Simulation summary

W on Hf's site next to Y on Hf's site in HfZrO4 [Pc] (an ordered alloy, in its lowest form at each charge) was studied in HSE06 (remark: the supercell may bias an open shell's anisotropy; its two charges lie on unlike sites or axes; it may have changed its form; not checked against measurements), where its thermodynamic transition level ε(0/-1) relative to the valence band maximum under +2% biaxial strain in the (001) plane equals 3.704 eV.